First-principles data

We ran r2SCAN, from the Fermi surface on KTi₃Bi₃Te in R3̄m and found that its average plasma frequency is 2.42 eV.
We ran DFT-r2SCAN on YbNiIn₄ in Cmcm and found that its theoretical Eg is 0.00 eV.
We ran r2SCAN+rVV10 on Li₃SeCl in R3m and found that its magnetization M is 0.00 μB per atom.
We ran DFT-HSE06 on CaTiF₆ in R3̄ and found that its theoretical smallest direct band-gap energy Eg,dir is 7.29 eV.
We ran DFT-r2SCAN on TiAuAl in P-6m2 and found that its crystal density is 9.08 g/cm3, its decomposition energy ΔEd (compound minus competing phases) is 50 meV/atom, its cohesive energy per atom is 4.39 eV atom⁻¹ and its density of states at the Fermi level is 0.66 per eV per atom.
When InBr in Fm3̄m is calculated with r2SCAN+rVV10, the CBM effective mass is 0.28 m_e.
When spinel HgAl₂Se₄ is calculated with r2SCAN+rVV10, the magnetization M is 0.00 μB per atom.
We ran DFT-PBEsol on NaBaAu₂Sb₂ in P3̄m1 and found that its formation energy is -0.60 eV atom⁻¹.
We ran r2SCAN+D4 on AuICl₂ in C2/m and found that its theoretical Eg is 1.11 eV.
We ran DFT-r2SCAN on Ca4Ga2As2S3 in P-6m2 and found that its maximum zone-center phonon frequency without the nonanalytic correction is 344 1/cm, its frequency of the most intense IR-active mode is 228 1/cm, its relative contribution of the strongest band to the total infrared intensity is 47 %, its band strength A of the most intense infrared absorption is 2099 km/mol per formula unit and its volume-normalized sum of all IR mode intensities is 17.52 km/mol per Å³.
When NaZnScSe3 in Pnma is calculated with DFT-r2SCAN, the optical dielectric constant is 6.35.
We ran the Bethe-Salpeter equation (on r2SCAN's bands) on UO₃ in P1̄ and found that its Eb^BSE (lowest singlet exciton) is 0.765 eV, its energy offset ΔE of the lowest optically bright exciton from the lowest singlet state is 76 meV, its total oscillator strength of the lowest bright exciton is 0.20 per nm³, its f_osc (first bright exciton, optimal polarization) is 0.6 per nm³ and its E(S1) − E(T1) is 489.3 meV.
We ran DFT-r2SCAN on ScRh₂Ge₂ in I4/mmm and found that its magnetization M is 0.00 μB per atom.
We ran DFT-r2SCAN on Ti₃Co₃BeB₂ in P6̄2m (remark: the magnetic order is undecided) and found that its largest atomic magnetic moment is 0.95 μ_B, its saturation magnetization is 0.07 T, its magnitude of the spin polarization at the Fermi level is 35 % and its ferromagnetic stabilization energy relative to the lowest competing magnetic order is -4 meV per magnetic atom.
We ran rev-vdW-DF2 on Cd₃HfCl₆ in C2/m and found that its mean atomic volume is 26.6 Å³ per atom.
We ran DFT-r2SCAN on SrBiO₃ in R3 and found that its formation energy is -1.97 eV atom⁻¹.